DFT results

[HSE06] Pu3CaK2O12 (C2/m): theoretical band gap = 2.60 eV
[r2SCAN] ErPt2 (Fd-3m): interband ε2 (0.5 eV) = 45, interband ε2 (0.75 eV) = 64, interband ε2 (1 eV) = 33, interband ε2 (1.25 eV) = 23, interband ε2 (1.5 eV) = 17, interband ε2 (2 eV) = 22
[r2SCAN] Zn3RuZr2 (R-3m): colour CIELAB (L*) = 80, colour CIELAB (a*) = -1, colour CIELAB (b*) = 2, colour CIELAB (C*) = 3
[r2SCAN] Zn9Cu2Sc (I4_1/amd): permittivity at 633 nm (ε1) = -5.1, permittivity at 633 nm (ε2) = 28
[r2SCAN+U] MnSr2TeO6 (P2_1/c): elastic constant (C11) = 223 GPa, elastic constant (C12) = 88.9 GPa, elastic constant (C13) = 108 GPa, elastic constant (C22) = 210 GPa, elastic constant (C23) = 87.1 GPa, elastic constant (C33) = 210 GPa
[r2SCAN] Ag2YCa (P4/mmm): states at the Fermi level per eV per atom of its element (Ca 3d) = 0.49, states at the Fermi level per eV per atom of its element (Y 4d) = 1.27, states at the Fermi level per eV per atom of its element (Ag 4d) = 0.056
[r2SCAN+rVV10] AuCsSe3 (C2/c): electron density of states mass = 0.40 m_e, effective density of conduction states at 300 K = 6.3e+18 per cm³, distance to the next conduction band = 0.53 eV, hole mass = 0.75 m_e, hole density of states mass = 1.2 m_e, effective density of valence states at 300 K = 3.1e+19 per cm³
[r2SCAN] V3P2 (P4/m): states at the Fermi level = 0.43 per eV per atom
[r2SCAN] Cu3Pd7 (C2/m): mean Bader charge (Pd) = -0.12 e, mean Bader charge (Cu) = 0.29 e
[r2SCAN+rVV10] Tl3SmSc2Te6 (C2/m) (remark: 4f levels left out): theoretical band gap = 0.37 eV
[r2SCAN+rVV10] VSiTe3 (P-1): field gradient Vzz (V) = -3.95 ×10²¹ V/m², field gradient's asymmetry (V) = 0.41, quadrupole coupling size (V) = 4.97 MHz, highest NQR line (V) = 1.05 MHz, field gradient Vzz (Si) = -2.95 ×10²¹ V/m², field gradient's asymmetry (Si) = 0.33
[r2SCAN+rVV10] HfRb2S4 (Pbca): formation energy = -1.52 eV/atom
[r2SCAN + SOC] OsTaLiSi (F-43m): valence spin splitting = 0.00 meV, valence spin splitting coefficient α = 0.14 eV Å, conduction spin splitting = 0.00 meV, conduction spin splitting coefficient α = 0.19 eV Å
[r2SCAN] Ga6PtRu5 (Immm): wavelength (dip in reflectance) = 670 nm, reflectance (dip in reflectance) = 33 %
[r2SCAN] KNb4O5F (P4/mmm): mean Bader basin volume (K) = 18.0 Å³, mean Bader basin volume (Nb) = 12.5 Å³, mean Bader basin volume (O) = 12.7 Å³, mean Bader basin volume (F) = 13.6 Å³
[r2SCAN] Cu4Li3F12 (Im-3): mean Bader basin volume (Li) = 3.3 Å³, mean Bader basin volume (Cu) = 8.1 Å³, mean Bader basin volume (F) = 13.1 Å³